Simulation summary

Ba$_2$MgF$_6$ (P-3m1), (10-10) facet, 9.9-Å-thick slab / HSE12+SOC / E$_{vac}$ − E$_{VBM}$: 7.73 eV
Bi2O2Se (C2/c), (100) surface, 4.1 Å film / vdW-DF2 / E$_{vac}$ − E$_{VBM}$: 4.67 eV [measured: Bi2O2Se (I4/mmm): ionisation energy 5.1 eV (n-type, valence band level)]
In2PbF4 (I4/mmm), sheet, 2 layers / DFT-LDA / E$_{vac}$ − E$_{VBM}$: 4.87 eV
Ag$_2$InBS$_4$ (I-4), (100) facet, 13.9-Å-thick slab / MS0 / E$_{vac}$ − E$_{VBM}$: 5.31 eV